r2SCAN meta-GGA run on Sc3TiN4 (space group Pm-3m) finished: frequency of the lowest Γ-point optical mode (negative values denote imaginary frequencies) = 224.6 1/cm
MACE-MPA-0+D3(BJ) (machine-learned potential) run on GaAlB2N4 (space group P-6m2) finished: frequency of the lowest Γ-point optical mode (negative values denote imaginary frequencies) = -268.2 1/cm
PET-MAD-S 1.6 (machine-learned potential) run on YSc2InP4 (space group I4/mmm) finished: frequency of the lowest Γ-point optical mode (negative values denote imaginary frequencies) = 24.23 1/cm
DFT-LDA run on half-Heusler ZrCoBi finished: frequency of the lowest Γ-point optical mode (negative values denote imaginary frequencies) = 188.3 1/cm